rev-vdW-DF2 predicts that CH3NC(CH3)NCH2 on the (111) surface of copper has a smallest bond length between C of the adsorbate and Cu of the surface of 2.01 angstrom, a smallest bond length between N of the adsorbate and Cu of the surface of 1.99 angstrom, a maximum C–N bond distance in the adsorbate of 1.46 angstrom and a d_C–C of the adsorbed species of 1.50 angstrom.